Computed values

formula; case; functional; remark; density of states within about 0.2 eV of the Fermi level [states/eV per atom]
InAu; thin (110)-oriented layer, roughly 8 Å in thickness, outermost Au sites occupied by Ni; DFT (PBE); doubtful; 0.607